A Cu-on-Al substitution in cubic AlAs (charge -2) was studied in HSE06, where its distance between Cu and its 4 nearest As neighbours equals 2.40 Å and its spring constant along the Cu–As axis for each of the 4 nearest As atoms equals 3.7 eV/Å². Within PBEsol, a Cu-on-B substitution in cubic BAs in F-43m, No. 216 (charge -2) is found to have a distance between Cu and its 4 nearest As neighbours of 2.20 Å and a spring constant along the Cu–As axis for each of the 4 nearest As atoms of 10.4 eV/Å².